1. K3SbS4 (Cmc21): revPBE formation energy -0.87 eV per atom
2. CuH (P63mc): hybrid DFT (HSE06) single-crystal elastic constant C33 154 GPa, single-crystal elastic constant C44 39.7 GPa, single-crystal elastic constant C66 36.8 GPa